formula & space group & case & method & remark & result \\
\hline
a shorted capacitor of polar (Pca21) Hf0.5Zr0.5O2 (001) between Ti-ended TiN(111) electrodes & - & 8 cation planes thick, ordered alloy, rock-salt TiN strained to fit the film, abrupt single-domain model, polarization counted from cubic fluorite, with 1/2 N added for each outermost cation at its top interface, polarized toward the top interface & r2SCAN+rVV10 & not checked against measurements; a band edge is near the Fermi level in r2SCAN+rVV10, so carriers may spill into the film & E$_{z}$ in the film (+z along the out-of-plane polarization) -3.4 MV/cm \\
the reaction MeCpH* → (MeCp)* + H* on Si-terminated HfSi(210) (axes b < c < a) & - & MeCpH: 1-methylcyclopentadiene & harmonic transition-state theory on rev-vdW-DF2 & this method missed its lab check on barriers; the saddle is mainly another motion than the bond's breaking & log10 k$_{fwd}$ (s⁻¹) at 200 °C 7.4; log10 k$_{fwd}$ (s⁻¹) at 300 °C 8.5; log10 k$_{fwd}$ (s⁻¹) at 400 °C 9.2; log10 of the reverse rate constant in s⁻¹ at 300 °C, per site at unit coverages 2.0; log10 of the reaction probability per gas-surface collision at 300 °C -0.1 \\
a-InZnO (In:Zn = 1:3) & - & 13 O atoms (those within 4 Å of the defect) at an O vacancy holding one H (charge -1; as H on metal; the missing O was bonded to 2 In and 1 Zn; nearest metals Zn at 1.9 Å, In at 2.1 Å, In at 2.2 Å, Zn at 2.6 Å and Zn at 2.9 Å) & r²SCAN & not checked against measurements; a learned potential made the glass; it may ionize in a larger cell; metals trap two of the electrons, and in HSE06 such forms are almost never as stable as charge +1; without the cell's charged background, about 0.2 eV higher per unit of positive charge & mean O 1s binding energy shift in the initial-state approximation, relative to the same atoms without the defect -0.01 eV \\
amorphous In-Ga-Zn-O (In:Ga:Zn = 1:1:2) & - & O atom (bonded to 1 In, 1 Ga and 2 Zn; 3.85 Å from the defect) at an O vacancy with one H 3.4 Å away (charge -1; as H on metal; the missing O was bonded to 1 Ga and 3 Zn; the metals nearest to the vacant site are Zn at 1.5 Å, Ga at 1.6 Å, Zn at 2.8 Å, Zn at 3.3 Å and Zn at 3.4 Å) & r²SCAN & not checked against measurements; a learned potential made the glass; metals trap two of the electrons, and in HSE06 such forms are almost never as stable as charge +1; without the cell's charged background, about 0.2 eV higher per unit of positive charge; with the core hole its sign may differ & initial-state chemical shift of the O 1s binding energy from its mean in the defect-free film 0.22 eV; O 1s binding energy shift in the initial-state approximation, relative to the same atom without the defect -0.02 eV \\
V-doped ZnO (P63mc, 6.25% of Zn sites substituted, 2.6×10²¹ cm⁻³) & - & periodically repeated neutral dopants, lattice constants fixed at the undoped r2SCAN values, no SOC & r²SCAN & not checked against measurements & total moment μ$_{tot}$ per dopant 2.04 μB; local magnetic moment of V 1.85 μB; magnetic moment on the atoms neighboring V 0.01 μB \\
gaseous SnH3Cl & - & name: chlorotrihydridotin & binary-encounter-Bethe (BEB) theory on G0W0 levels//ωB97X-D3(BJ) & not checked against measurements & total electron-impact ionization cross section Q$_{ion}$(100 eV) 8.12 Å²; total electron-impact ionization cross section Q$_{ion}$(200 eV) 6.01 Å²; total electron-impact ionization cross section Q$_{ion}$(500 eV) 3.33 Å²; total electron-impact ionization cross section Q$_{ion}$(1000 eV) 1.97 Å² \\
diamond cubic Si & Fd-3m & Bi on Si's site next to Se on Si's site, charge 0, spin 1/2, about C3v symmetry, nucleus: Si with 4 Si at 2.34 to 2.36 Å, 5.79 Å from the atom with the most spin, mean of 3 alike & PBEsol on HSE06 geometries & probably depends on the cell's size & net unpaired spin inside the atomic Voronoi polyhedron 0.006 electrons \\
AlN & - & complex formed by a substitutional hafnium impurity at the aluminum site and a substitutional scandium impurity at the aluminum site, charge -1, spin 1, about Cs symmetry, nucleus: Sc with 4 N at 2.09 to 2.15 Å, part of the defect, 2.79 Å from the atom with the most spin & r2SCAN on HSE06 geometries & not checked against measurements & nuclear quadrupole coupling constant of ⁴⁵Sc -17.6 MHz \\